crystal	symmetry	system	theory	remark	result
ReCo3	P63/mmc	-	PBEsol+DMFT	-	maximum dynamically screened moment of a d shell in the paramagnetic state 0.245 Bohr magnetons; largest unscreened (instantaneous) d-shell local moment 1.475 Bohr magnetons; quasiparticle mass enhancement 1.480
NbCaO2	#166	-	PBEsol+DMFT	-	maximum dynamically screened moment of a d shell in the paramagnetic state 0.150 Bohr magnetons; largest unscreened (instantaneous) d-shell local moment 1.576 Bohr magnetons; quasiparticle mass enhancement 1.208
Pt3Mn	#123	-	PBEsol+DMFT	not the ground state	maximum dynamically screened moment of a d shell in the paramagnetic state 3.630 Bohr magnetons; largest unscreened (instantaneous) d-shell local moment 3.782 Bohr magnetons
MnCa2I6	#162	at 1 GPa	PBEsol+DMFT	-	maximum dynamically screened moment of a d shell in the paramagnetic state 4.870 Bohr magnetons; largest unscreened (instantaneous) d-shell local moment 4.883 Bohr magnetons
In4Ir2Mn	#166	-	PBEsol+DMFT	not the ground state	maximum dynamically screened moment of a d shell in the paramagnetic state 3.443 Bohr magnetons; largest unscreened (instantaneous) d-shell local moment 3.599 Bohr magnetons
Al2GaCo3	#123	-	PBEsol+DMFT	-	maximum dynamically screened moment of a d shell in the paramagnetic state 0.181 Bohr magnetons; largest unscreened (instantaneous) d-shell local moment 1.342 Bohr magnetons; quasiparticle mass enhancement 1.413
MoZr2Mg	#123	+2.25% uniaxial strain along [001]	PBEsol+DMFT	-	maximum dynamically screened moment of a d shell in the paramagnetic state 0.130 Bohr magnetons; largest unscreened (instantaneous) d-shell local moment 1.722 Bohr magnetons; quasiparticle mass enhancement 1.041
FeIrCaGe2	#119	-	PBEsol+DMFT	-	maximum dynamically screened moment of a d shell in the paramagnetic state 0.834 Bohr magnetons; largest unscreened (instantaneous) d-shell local moment 1.890 Bohr magnetons; quasiparticle mass enhancement 1.743
V3Fe	Pm-3n	-	PBEsol+DMFT	-	maximum dynamically screened moment of a d shell in the paramagnetic state 0.178 Bohr magnetons; largest unscreened (instantaneous) d-shell local moment 1.861 Bohr magnetons; quasiparticle mass enhancement 1.288
GaRuMn2N	#123	-	PBEsol+DMFT	-	maximum dynamically screened moment of a d shell in the paramagnetic state 1.791 Bohr magnetons; largest unscreened (instantaneous) d-shell local moment 2.552 Bohr magnetons; quasiparticle mass enhancement 4.155
PtPd3CoCu5	#25	-	PBEsol+DMFT	-	maximum dynamically screened moment of a d shell in the paramagnetic state 1.782 Bohr magnetons; largest unscreened (instantaneous) d-shell local moment 1.911 Bohr magnetons
SnVS3Se	#46	+2% biaxial strain in the (001) plane	PBEsol+DMFT	-	maximum dynamically screened moment of a d shell in the paramagnetic state 0.817 Bohr magnetons; largest unscreened (instantaneous) d-shell local moment 1.917 Bohr magnetons; quasiparticle mass enhancement 1.683
Ir4WMoSi2	#123	-	PBEsol+DMFT	-	maximum dynamically screened moment of a d shell in the paramagnetic state 0.146 Bohr magnetons; largest unscreened (instantaneous) d-shell local moment 1.737 Bohr magnetons; quasiparticle mass enhancement 1.050
infinite-layer CuSrO2	-	-	PBEsol+DMFT	-	maximum dynamically screened moment of a d shell in the paramagnetic state 0.167 Bohr magnetons; largest unscreened (instantaneous) d-shell local moment 0.752 Bohr magnetons; quasiparticle mass enhancement 1.615
Hg2Mn3MgTe6	#5	on the lattice of MgCd3Hg2Te6	PBEsol+DMFT	-	maximum dynamically screened moment of a d shell in the paramagnetic state 4.841 Bohr magnetons; largest unscreened (instantaneous) d-shell local moment 4.858 Bohr magnetons
Pd2PtFe2Mn	#12	-	PBEsol+DMFT	-	maximum dynamically screened moment of a d shell in the paramagnetic state 3.883 Bohr magnetons; largest unscreened (instantaneous) d-shell local moment 3.989 Bohr magnetons
Fe2YBaO5	#123	-	PBEsol+DMFT	not the ground state	maximum dynamically screened moment of a d shell in the paramagnetic state 4.124 Bohr magnetons; largest unscreened (instantaneous) d-shell local moment 4.181 Bohr magnetons
WTiO4	I41md	+0.8% biaxial strain in the (001) plane	PBEsol+DMFT	-	maximum dynamically screened moment of a d shell in the paramagnetic state 0.074 Bohr magnetons; largest unscreened (instantaneous) d-shell local moment 1.224 Bohr magnetons; quasiparticle mass enhancement 1.051
W4Fe	I4/m	-	PBEsol+DMFT	-	maximum dynamically screened moment of a d shell in the paramagnetic state 1.674 Bohr magnetons; largest unscreened (instantaneous) d-shell local moment 2.249 Bohr magnetons
GaMn6ZrGe5	#187	-	PBEsol+DMFT	-	maximum dynamically screened moment of a d shell in the paramagnetic state 1.685 Bohr magnetons; largest unscreened (instantaneous) d-shell local moment 2.484 Bohr magnetons
FeCoPt	P63/mmc	at 1.5 GPa	PBEsol+DMFT	-	maximum dynamically screened moment of a d shell in the paramagnetic state 2.506 Bohr magnetons; largest unscreened (instantaneous) d-shell local moment 2.750 Bohr magnetons
SnRh	#198	-	PBEsol+DMFT	-	maximum dynamically screened moment of a d shell in the paramagnetic state 0.029 Bohr magnetons; largest unscreened (instantaneous) d-shell local moment 1.144 Bohr magnetons; quasiparticle mass enhancement 1.098
Mo3GeSi5	I4mm	+1% biaxial strain in the (110) plane	PBEsol+DMFT	-	maximum dynamically screened moment of a d shell in the paramagnetic state 0.065 Bohr magnetons; largest unscreened (instantaneous) d-shell local moment 1.687 Bohr magnetons; quasiparticle mass enhancement 1.058
B2 CoFe	Pm-3m	-0.8% uniaxial strain along [001]	PBEsol+DMFT	-	maximum dynamically screened moment of a d shell in the paramagnetic state 2.276 Bohr magnetons; largest unscreened (instantaneous) d-shell local moment 2.595 Bohr magnetons